DFT results

amorphous SiO2 with 4.1 OH per nm², bis(cyclopentadienyl)ruthenium adsorbed on a full inhibitor layer of trimethoxy(propyl)silane (bound by Si(nPr)(OMe)3 + H* → SiC5H13O2* + CH4O; 2.8 per nm²), 1.45 nm² cell, gas at 10 Pa by transition-state theory on HSE06-D3(BJ)//r²SCAN+rVV10 (remark: not checked against measurements; one patch of a glass that a learned potential made; the slab has a lower form; with estimated vibrations) → log10 of the equilibrium fractional coverage by the intact molecule at 250 °C, ignoring reactions -7.9
the reaction CH3CHCH2* → CH3CHCH* + H* on Mo/N-terminated β-Mo2N(001) by harmonic transition-state theory on optB88-vdW//rev-vdW-DF2 (remark: the same calculation in rev-vdW-DF2 missed its lab check on barriers) → log10 of the rate constant of the forward reaction in s⁻¹ at 200 °C 8.5, log10 of the rate constant of the forward reaction in s⁻¹ at 300 °C 9.3, log10 of the rate constant of the forward reaction in s⁻¹ at 400 °C 9.8, 300 °C reverse rate constant per site at unit coverages, log10(k/s⁻¹) 7.3, log₁₀ of the surface reaction probability per collision from the gas phase at 300 °C 0.0
interstitial O in amorphous InGaZnO4 of low density (5.24 g/cm³), at a site where it rests at charge 0 as a peroxide ion, with O bonded to Ga at 1.87 Å, Zn at 2.11 Å, and O bonded to Ga at 1.91 Å, In at 2.54 Å by hybrid DFT (HSE06) (remark: a learned potential made the glass; not checked against measurements, and a related check on crystals missed; a single hole may be bound too weakly; one site in one model; a lower form of another sort isn't counted) → E_CBM - E(0/−) 0.70 eV, E_CBM - E(−/2−) 1.65 eV, E(0/−) - E_VBM 1.66 eV, E(−/2−) - E_VBM 0.70 eV
ZrO₂ in the polar orthorhombic Pca2_1 structure doped with Ge at 3.12% of cation sites and containing uncompensated O vacancies at 1.56% of O sites, stress-free, one quasi-random Zr31GeO63 cell, uniform polarization reversal through the tetragonal structure by DFT (r2SCAN) (remark: not checked against measurements) → ΔEsw (switching barrier) 32.6 meV per formula unit, E_reversed − E_initial (dopants fixed in place) 25.2 meV per formula unit, Ps along c (ΔP/2) 45.1 μC/cm2
diamond cubic elemental silicon (Fd3̄m), point defect O_Si, charge -1, C2v symmetry by PBEsol at r²SCAN's lattice → mean O–Si distance over 2 neighbors of the defect O atom in a 64-site cell with one k-point 1.690 Å
interstitial O near the interface of HfO₂/SiO₂ on Si(110), 0.7 Å into the amorphous SiO2 from interface 3, the second interface of SiO2 with HfO2, bonded to 1 Hf + 1 O at charge 0, bonded to 3 Hf at charge -2 by hybrid DFT (HSE06) (remark: one site in one model; shallow levels aren't counted; the defect moves or rebonds away from this site; its depth differs with its charge) → q for all EF within the Si band gap -2 e
an O vacancy with added SH near the interface of amorphous SiO2 on amorphous InGaZnO4 (model 2), 1.2 Å into the amorphous InGaZnO4 from interface 1 by HISS (remark: one site in one model; shallow levels aren't counted; the passivant doesn't stay bonded at the defect; includes a wider rearrangement of the stack) → charge state stable throughout the band gap of amorphous InGaZnO₄ 1 e
bare Co(0001), reaction HfCl4 → HfCl3* + Cl*, 0.84 nm² cell by r²SCAN+rVV10 (remark: not checked against measurements) → adsorbed-product state energy with respect to the isolated reactants -2.23 eV
the gas-phase dissociation As(SiH3)3⁻ → As(SiH3)2 + SiH3⁻ by ωB97M-V//ωB97X-D3(BJ) (remark: not checked against measurements) → dissociation energy (T = 0 K) 1.44 eV
SiF₄ on the bare AlN(101̄0) surface, coverage 1.08 per nm², intact by HSE06-D3//r²SCAN+rVV10 (remark: not checked against measurements; at best metastable, as a reacted form is lower in r2SCAN+rVV10) → E_slab+ads − E_slab − E_ads,free -0.74 eV
gas-phase abstraction Ru(PhEt)(chd) + H → Ru(cyclo[CH2CHCHCHCHCH])(PhEt) + H2, PhEt: ethylbenzene, chd: 1,3-cyclohexadiene by PW6B95-D3(BJ)//ωB97X-D3(BJ) (remark: the same calculation in ωB97M-V missed its lab check on activation energies) → ΔH‡(298 K) relative to separated reactants on the doublet surface 1.3 kJ/mol
bare Ru(0001), reaction C6H17N2Si* + H2 → SiMe2(NMe2)2 + H* at a full inhibitor layer of bis(dimethylamino)dimethylsilane (bound by SiMe2(NMe2)2 → SiC6H17N2* + ½ H2; 1.9 per nm²), 1.57 nm² cell by r²SCAN+rVV10 (remark: this method missed its lab check on layers' densities and losses; the reference surface relaxed to a lower form) → activation barrier from the adsorbed state 0.29 eV, transition-state energy referenced to the reactants at infinite separation 0.23 eV, largest barrier from any local minimum along the path 0.72 eV, adsorbed-product state energy with respect to the isolated reactants -0.69 eV, overall energy change of reaction from isolated reactants to isolated products 0.63 eV, by-product desorption energy 1.32 eV
decomposition of SiH₂Cl₂* to SiHCl₂* + H* over Co/Si-terminated CoSi(100) in the presence of preadsorbed atomic chlorine (8.5 atoms/nm²), 1.17 nm² cell by r²SCAN+rVV10//rev-vdW-DF2 (remark: the same calculation in rev-vdW-DF2 missed its lab check on clean surfaces' barriers; the surface itself rearranges; the energy of spin polarization is rev-vdW-DF2's; getting through the layer probably has a higher barrier; the slab's lower magnetic state isn't used; it binds differently on the clean surface; the top lies below the separated reactants or products) → ETS(covered) − ETS(clean), both relative to the gas phase 2.03 eV
slab model of the monoclinic Hf₀.₅Zr₀.₅O₂ (1̄11) surface (P21/c, free-standing, 6 cation layers), Hf and Zr in alternate planes, bare, doped with 1 Si for Hf per 44 Å² cell, dopants in the outermost cation layer by LDA on r²SCAN+rVV10 geometries (remark: not checked against measurements) → energy to dissolve Si, consuming low cristobalite and producing monoclinic HfO₂ 0.843 eV per Si, E_vac offset change vs. undoped film (dopant-side face − far face) 0.67 eV
SiCl₃F(a) → SiCl₃(a) + F(a) on the Si-terminated (112) face of the tetragonal polymorph of WSi₂ by r²SCAN+rVV10//rev-vdW-DF2 (remark: not checked against measurements) → energy of reaction with all species adsorbed separately -1.39 eV
gaseous YH(OMe)2, name: hydridodimethoxoyttrium by ωB97X-D3(BJ) → zero-point energy EZP 2.359 eV
amorphous Al2O3 with 7.2 OH per nm², reaction C4H11O3Si* + H* → C4H10 + H2O3Si* at a full inhibitor layer of butyltrihydroxysilane (bound by Si(nBu)(OH)3 + OH* → SiC4H11O3* + H2O; 3.6 per nm²), 1.11 nm² cell by transition-state theory on rev-vdW-DF2//r²SCAN+rVV10 (remark: r2SCAN+rVV10 missed its lab check on layers' densities and losses; one patch of a glass that a learned potential made; the slab has a lower form) → Arrhenius desorption energy E_des of the gaseous product, T = 250 °C 0.26 eV, 250 °C desorption rate constant of the gaseous product, as log10(k/s⁻¹) 12.9
a Ge dangling bond (backed by two Si and one Ge) near the interface of SiO2 on relaxed Si0.5Ge0.5(001), 0.9 Å into the Si0.5Ge0.5 from interface 1, total charge 0, reaction: Ge• + HF → Ge-F + H by RPBE (remark: one path at one site in one model; the released atom ends up bonded, not free; the products have a lower arrangement; not checked against measurements) → formation energy of the final state from the neutral dangling bond and gas-phase HF 0.49 eV
tetragonal AlTiN₂ (I4₁/amd), point defect Hᵢ, another low site, H next to 1 N, 0.90 Å from the nearest ideal N site by DFT (r2SCAN) → H Bader charge 0.18 e, Bader atomic volume of hydrogen 2.0 Å³
the reaction cyclo[CH(O)CH2CHCHCHCH]* + O* → cyclo[CCH2CH(O)CHCHCH]* + OH* on Mo(110) by optB88-vdW//rev-vdW-DF2 (remark: the same calculation in rev-vdW-DF2 missed its lab check) → activation barrier with respect to the separately adsorbed reactants 1.57 eV
monoclinic hafnium zirconate (HfZrO₄) (Pc), point defect Ga_Hf, net spin 1 μB at charge 0 and 0 μB at charge -1 by DD-r²SCAN (remark: the same atoms are lower as another defect; from an extrapolated curve; such barriers missed their lab check, and real ones can be far lower) → nonradiative electron capture barrier in the Marcus approximation, charge state 0 before capture 2.38 eV
clean NiAl(110) surface after uptake of 13.0 I atoms/nm², reaction HI(g) → I(surface) + 1/2 H2(g), 0.92 nm² cell by rev-vdW-DF2//r²SCAN+rVV10 (remark: r2SCAN+rVV10 missed its lab check; a rebuilt layer, which a real surface needn't reach) → average ΔE of reaction over the coverage range from zero to the present coverage -0.78 eV
single gas-phase pair of neutral K and V atoms, lowest electronic state found, relative to the separate atoms by scalar-relativistic CCSD(T) (remark: not checked against measurements) → pair interaction energy at an interatomic distance of 1.2 Å 36.47 eV, pair interaction energy at an interatomic distance of 1.3 Å 24.84 eV, pair interaction energy at an interatomic distance of 1.4 Å 16.93 eV, pair interaction energy at an interatomic distance of 1.5 Å 11.47 eV, pair interaction energy at an interatomic distance of 1.6 Å 7.756 eV, pair interaction energy at an interatomic distance of 1.8 Å 3.659 eV
polar orthorhombic ZrO₂ (No. 29) with La on 6.25% of cation sites, filling adjacent cation planes perpendicular to the b axis one after another, and compensating vacancies on 1.56% of O sites, stress-free, Zr30La2O63 cell, single domain, axis 1 the long one and 3 along the polarization as counted from fluorite by hybrid DFT (HSE06) (remark: not checked against measurements) → elastic stiffness constant C11 306 GPa, elastic stiffness constant C22 371 GPa, elastic stiffness constant C33 373 GPa, elastic stiffness constant C23 125 GPa, elastic stiffness constant C13 89 GPa, elastic stiffness constant C12 119 GPa